Simulation summary

At the r2SCAN+rVV10//rev-vdW-DF2 level, cyclo[CCHCHCH(O)CHCH]* → cyclo[CCCHCH(O)CHCH]* + H* on Ru(10-15) (remark: not checked against measurements) shows a reaction energy with each species adsorbed separately of -0.14 eV.